Computed values

With TASK, we obtain for monoclinic C6H4BBrO2 (C2/c) ((001) in-plane biaxial strain of -1.5%) a theoretical min. direct gap of 4.644 eV. With HSE12s, we obtain for tetragonal YCo2Si2 (I4/mmm) a density of states within about 0.2 eV of the Fermi energy of 0.208 states/eV per atom.